According to DFT-HSE06, Ag2Al (space group C2/c) (remark: doubtful: it includes the strain energy of another functional's geometry) has a formation energy of -0.1 eV/atom.

According to r²SCAN+D4, trigonal Ba3Au2Zn2As4 (space group P-3m1) has a formation energy of -0.9 eV/atom.

At the DFT-r2SCAN level, Na2InGaH4 (space group Amm2) shows a formation energy of -0.2 eV/atom.

At the DFT-r2SCAN level, NaZnSO4F (space group C2/c) shows a formation energy of -2.0 eV/atom.